Simulation summary

Compound; Symmetry; Case; Theory; Result
ordered Al₀.₅In₀.₅N; No. 166; constrained to the ScInN₂ lattice; DFT (PBEsol); "modulus of rigidity (Hill average) 42.83 GPa; isotropic Young's modulus in the Voigt–Reuss–Hill (VRH) scheme 114.1 GPa; c11 186.6 GPa; c12 115.7 GPa; c13 23.46 GPa"
B2 RuSi; -; -; revPBE; "modulus of rigidity (Hill average) 99.31 GPa; isotropic Young's modulus in the Voigt–Reuss–Hill (VRH) scheme 261.0 GPa; c11 460.7 GPa; c12 120.7 GPa; isotropic Poisson ratio (VRH) 0.314; longitudinal acoustic velocity (polycrystalline average) 6.623 km/s"